Crystal & System & Method & Result \\
\hline
initial intermediate of the aqueous cleavage of the Mo-O bond in MoO$_{2}$(OH)-OMoO$_{2}$OH, a cluster model for MoO$_{3}$, by H$_{2}$O$_{2}$ with its O-O bond intact & 3 further explicit waters, etchant at 1 mol/L, a path on which the metal first binds the new group; at this point: with the bond whole and a new group other than water on the metal & B3LYP-D4/C-PCM & Mo-O distance (bond to the leaving group) 1.941 Å \\
the reactant complex of the gas-phase reaction MoO2(acac)2 + SiH(NH2)3 → MoH(O)2(acac) + Si(NH2)3(OC(CH3)(CHC(O)(CH3))) & singlet; second reactant: a molecular model of a hydride on nitride; surface modeled: silicon nitride; acac: acetylacetonate & ωB97X-D3(BJ) & Mo-O distance (bond that the reaction breaks) 2.00 Å; Mo-O Mayer bond order (bond that the reaction breaks) 1.02; Si-H distance (bond that the reaction breaks) 1.50 Å; Si-H Mayer bond order (bond that the reaction breaks) 0.95; Mo-H distance (bond that the reaction forms) 6.15 Å; Mo-H Mayer bond order (bond that the reaction forms) 0.00 \\
MoOCl$_{3}$ + H$_{2}$O$_{2}$ → MoO(OOH)Cl$_{2}$ + HCl (gas-phase protonolysis) & - & ωB97X-D3(BJ) & Mo-O distance (new bond in the first product) 1.95 Å; Mo-O Mayer bond order (new bond in the first product) 1.16; Hirshfeld charge on the Mo in the first product 0.77 e; H-Cl distance (new bond in the second product) 1.28 Å; H-Cl Mayer bond order (new bond in the second product) 0.99 \\
transition state of the gas-phase ligand exchange MoO2(acac)2 + SiH2Cl2 → MoO2(acac)Cl + SiH2ClOC(CH3)(CHC(CH3)(O)) & singlet path; acac: acetylacetonate & ωB97X-D3(BJ) & Mo-O distance (breaking bond) 1.96 Å; Mo-O Mayer bond order (breaking bond) 0.59; Si-Cl distance (breaking bond) 2.22 Å; Si-Cl Mayer bond order (breaking bond) 0.82; Mo-Cl distance (forming bond) 2.82 Å; Mo-Cl Mayer bond order (forming bond) 0.40 \\